Simulation summary

formula  space group  system  theory  remark  result
non-crystalline In–Ga–Zn oxide with [In]:[Ga]:[Zn] = 1:2:1  -  O atom (bonded to 3 Ga at 1.87 to 1.96 Å), sample 7, generated by quenching, no defect introduced  r²SCAN  such values missed their lab check; a learned potential made the glass  ¹⁷O quadrupolar coupling constant C_Q 5.96 MHz; quadrupolar asymmetry parameter η_Q 0.04
alpha-Al2O3  R-3c  Ca on Al's site next to F on O's site, in its lowest form at each charge  DD-r2SCAN  not checked against measurements  algebraically smallest eigenvalue of P_ij, the elastic dipole tensor, in the 0 charge state (positive if the crystal expands) 15.6 eV; median of the three elastic dipole tensor eigenvalues for the defect with charge 0 (positive when the crystal tends to expand) 22.5 eV; highest principal component of the elastic dipole tensor, P_max (charge state 0, positive for expansion of the host) 26.4 eV
reaction [Ce(H₂O)₈]³⁺ + C₂O₄²⁻ ⇌ [Ce(C₂O₄)(H₂O)₇]⁺ + H₂O in aqueous solution  -  ligand, in any protonation state: oxalate  ωB97M-V/C-PCM//B3LYP-D4 with no outer waters  the same calculation in ωB97M-V/SMD missed its lab check  log10 of the complex formation constant at 25 °C 26.7
gaseous LaH(OEt)2  -  name: diethoxohydridolanthanum  binary-encounter-Bethe (BEB) theory on G0W0 levels//ωB97X-D3(BJ)  not checked against measurements  ionization rate constant K_iz for Maxwellian electrons at T_e = 2 eV 1e-15 m³/s; ionization rate constant K_iz for Maxwellian electrons at T_e = 3 eV 6.6e-15 m³/s; ionization rate constant K_iz for Maxwellian electrons at T_e = 5 eV 3.6e-14 m³/s; ionization rate constant K_iz for Maxwellian electrons at T_e = 10 eV 1.7e-13 m³/s
non-crystalline In–Ga–Zn oxide with [In]:[Ga]:[Zn] = 2:3:1  -  O atom (neighbours Ga at 1.84 Å (which has 5 O), Ga at 1.86 Å (5 O), Zn at 1.94 Å (5 O)), quenched structure 1, no defects, broadening of 1 eV, energy axis shifted so the ZnO peak matches experiment  r2SCAN with half a core hole  not checked against measurements; a learned potential made the glass  cross section at the 1st of 3 maxima in the O K-edge NEXAFS spectrum 1.27 Mb; peak absorption cross section at the oxygen K edge (2nd peak out of 3) 0.87 Mb; O K-edge NEXAFS cross section at the 3rd of 3 maxima 0.60 Mb
W diffusion along the coincidence interface of Rh(111) with Si-terminated 3C-SiC(111)  -  4:3 coincidence cell, rotation angle 30°, SiC strained by 0.7% and 0.7%  r²SCAN  this method missed its lab check; an idealized interface  energy of W in the substitutional position above its ground-state configuration there 0.00 eV; energy of substitutional W paired with an Rh-site vacancy, relative to the lowest-energy W state there 1.26 eV
hexagonal La₂O₃  P3̄m1, trigonal  complex of a Hf substitutional on La and a Sr substitutional on La, charge +1, spin 1/2, about C1 symmetry, nucleus: O with 1 O at 2.42 Å and 5 La at 2.66 to 2.81 Å, with the most spin  r2SCAN on HSE06 geometries  a lower, rearranged state exists; in a test radical the isotropic part was over 25% off the all-electron value  a_iso(¹⁷O) -96.0 MHz; anisotropic part b of the ¹⁷O hyperfine interaction (A∥ = a_iso + 2b) -103 MHz
Al₈SbAs₇  F4̄3m, cubic  interstitial N atom, chemically ordered alloy  DD-RSH-CAM  a lower state may be missing; a charge may not be stable; this method missed its lab check on levels  no-phonon line energy for hole trapping by the defect in charge state -1 1.24 eV; d_FC (hole capture, initial charge state -1) 0.40 eV; ⟨ħω⟩ (h⁺ capture, initial q = -1) 38 meV; lower bound on the Huang–Rhys factor S for hole capture in charge state -1 10.5; classical activation energy for non-radiative capture of a hole by the defect with charge -1 0.44 eV; emission maximum assuming radiative hole capture by a center of charge -1 0.84 eV
second intermediate in the aqueous cleavage of the Si-O bond of Si(OH)F2-OH by HF with H3PO4  -  3 further explicit waters, etchant at 1 mol/L, its parts already together, associative path; at this point: adduct  B3LYP-D4/C-PCM  -  interatomic distance r(Si-O) for the bond to the departing group 1.825 Å
amorphous In-Ga-Zn oxide (In:Ga:Zn = 1:4:1)  -  In atom (with a share of the trapped electrons; neighbours O at 2.11, 2.30, 2.44 and 2.55 Å; nearest metal Ga at 2.75 Å; 3.47 Å from the defect) at interstitial H (charge -1; as a hydroxyl; nearest metals Ga at 2.5 Å, Zn at 2.7 Å, In at 2.7 Å, Ga at 3.0 Å and In at 3.0 Å)  HSE06 ΔSCF on r2SCAN geometries  not checked against measurements; a learned potential made the glass; it may ionize in a larger cell; metals trap two of the electrons, and in HSE06 such forms are almost never as stable as charge +1; includes a lasting rearrangement of the glass; without the cell's charged background, about 0.2 eV higher per unit of positive charge  ΔE_B(In 3d) with respect to the pristine-film In average -0.83 eV
β-Ga₂O₃  C2/m, monoclinic  complex of a Hf substitutional on Ga and an O-site vacancy, occupying the Ga(6 O, mean 2.00 Å) and O(4 Ga, mean 2.01 Å) sites, net magnetization 1 μB in charge state +2 and 0 μB in charge state +1, metastable configuration in charge states +2 and +1  DD-r2SCAN  one charge is never the lowest (negative U); the pair isn't bound at some charges; such values missed their lab check  Franck–Condon shift d_FC in charge state +2, from the geometry of charge state +1 1.30 eV; Huang–Rhys S of the final charge state +2 after a vertical transition at the geometry of charge state +1 47; effective phonon frequency ħΩ for charge state +2 in the +2/+1 configuration coordinate diagram 23 meV; Franck–Condon shift d_FC in charge state +1, from the geometry of charge state +2 1.30 eV; Huang–Rhys S of the final charge state +1 after a vertical transition at the geometry of charge state +2 42; effective phonon frequency ħΩ for charge state +1 in the +2/+1 configuration coordinate diagram 26 meV
(001)-(2×1) surface of Ge, clean away from the reaction site  -  reaction NH2* → NH* + H* (decomposition of an adsorbed fragment; the group's H moves to a surface Ge atom that is three or more bonds from its site, and its N atom bonds to a surface Ge atom that is bonded to its site) at the two atoms of one dimer (Ge-NH2 and Ge-H), lateral cell area of 2.56 nm²  HSE06-D3(BJ)//r2SCAN+rVV10  not checked against measurements  ΔE_rxn 0.75 eV; reaction energy to the product, at the best site found 0.63 eV
Zr  P6₃/mmc, hexagonal  vacancy-mediated Nb diffusion, Zr-site substitutional–vacancy pair, vacancy also on the Zr site  r²SCAN  this method missed its lab check on differences between solutes  Q with thermal equilibrium vacancies 2.94 eV; Q at fixed vacancy concentration 0.64 eV
amorphous ternary oxide containing indium and zinc in a mole ratio of 1 to 2  -  O atom (bonded to 3 In and 1 Zn at 1.99 to 2.32 Å), sample 5, generated by quenching, no defect introduced  HSE06 on r2SCAN geometries  such values missed their lab check; a learned potential made the glass; the sign means little, as η is near 1  ¹⁷O quadrupolar coupling constant C_Q -3.96 MHz
rutile SnO2  P42/mnm  Sc on Sn's site, in its lowest form at each charge  HSE  not checked against measurements  lowest eigenvalue of the elastic dipole tensor in charge state -1, with the Fermi level at the VBM (positive for lattice expansion) 1.2 eV; intermediate principal double-force moment of the defect (elastic dipole, positive = expansive), charge -1, Fermi level at the top of the valence band 2.9 eV; largest elastic dipole eigenvalue at charge -1, Fermi energy at the valence-band maximum (positive if the lattice expands) 5.2 eV
amorphous InGaZnO₄ with a low mass density of 5.53 g cm⁻³  -  O atom (of a hydroxyl; neighbours In at 2.18 Å (which has 5 O), In at 2.30 Å (5 O), In at 2.35 Å (6 O); H at 0.977 Å; 0.98 Å from the defect) at interstitial H (charge +1; as a hydroxyl; nearest metals In at 2.6 Å, In at 2.6 Å, In at 2.7 Å, Ga at 2.8 Å and Ga at 2.8 Å)  r2SCAN with a full core hole  such values missed their lab check; a learned potential made the glass; includes a lasting rearrangement of the glass  O K-edge absorption onset shift relative to the same atom without the defect 1.91 eV; shift of the intensity-weighted mean energy of the O K-edge absorption vs. the same atom with the defect absent 0.93 eV